First-principles data

GaP in R$\bar{3}$m by GGA-PBEsol -> G$_{VRH}$ 50.09 GPa, Young's modulus (Voigt–Reuss–Hill average) 123.1 GPa, elastic stiffness constant C$_{11}$ 146.1 GPa, elastic stiffness constant C$_{12}$ 43.10 GPa, elastic stiffness constant C$_{13}$ 30.29 GPa; vs experimental value: GaP (F-43m): shear modulus 56.5 GPa, Young's modulus 142 GPa
Sn$_{2}$GeSiO$_{8}$ in P2/m by rigid-ion Morse (force field) -> G$_{VRH}$ 129.2 GPa, Young's modulus (Voigt–Reuss–Hill average) 331.1 GPa
HfGeSi$_{4}$N$_{8}$ in Pm by GFN1-xTB (tight binding) -> G$_{VRH}$ 41.16 GPa, Young's modulus (Voigt–Reuss–Hill average) 111.3 GPa, ν$_{VRH}$ 0.351, aggregate compressional wave velocity V$_{P}$ 6.230 km/s, v$_{t}$ (polycrystal) 2.981 km/s
ST12 Ge by Tersoff (force field) -> G$_{VRH}$ 22.03 GPa, Young's modulus (Voigt–Reuss–Hill average) 54.13 GPa, energy relative to the diamond cubic phase 484.7 meV per atom, ν$_{VRH}$ 0.229, Vickers hardness (empirical model) 3.326 GPa, aggregate compressional wave velocity V$_{P}$ 3.363 km/s; vs experimental value: Ge (Fd-3m): shear modulus 53.82 GPa (298 K, quasi-isotropic), Young's modulus 138 GPa, microindentation hardness 7.644 GPa; Ge (cubic, Fd-3m): longitudinal speed of sound 5.295 km/s (0 K); Ge (diamond, Fd-3m): Poisson's ratio 0.26 (300 K)